Simulation summary

Calculations on MgPd₂Y₃ [P4/mmm] with HISS yield a density of states within about 0.2 eV of the Fermi level of 0.631 states/eV per atom.
With SG4, we obtain for O₃TeZn₄ [I4̄2m] a shear modulus (Hill average) of 27.36 GPa, a Young's modulus (Hill average) of 75.35 GPa, an elastic constant C11 of 148.7 GPa, an elastic constant C12 of 97.06 GPa, an elastic constant C13 of 93.46 GPa and an elastic constant C33 of 97.28 GPa.
Calculations on Ca₄O₆Ru [R3̄c] (-2.4% uniaxial strain along [0001]) with HSE yield a largest spin moment on one atom of 1.560 μB.
With r²SCAN, we obtain for Bi₂NbO₈Ta [P2/c] a mean electron mass of 0.51 m_e.